Crystal	Symmetry	Case	Functional	Remark	Result
GeSSe	P3m1	-2.4% biaxial strain in the (0001) plane	PBE+D3	without LO-TO splitting	highest-frequency Γ mode without LO–TO splitting 359 1/cm
MoSe2 (molybdenum diselenide)	-	sheet, -0.5% uniaxial strain along a shortest lattice vector	Stillinger-Weber (force field)	without LO-TO splitting	highest-frequency Γ mode without LO–TO splitting 403 1/cm
cubic perovskite cesium lead bromide	-	-	HSE06@PBE	-	theoretical band-gap energy 1.95 eV
ZnSnO2	Imma	-	PBE+D3(BJ)	-	theoretical density 5.337 g/cm³; ⟨d_NN⟩ 2.076 Å; lattice parameter a 5.509 Å; unit-cell edge length b 5.585 Å; c lattice constant 8.742 Å; average nearest-neighbor distance at the 4-coordinate Zn site 2.022 Å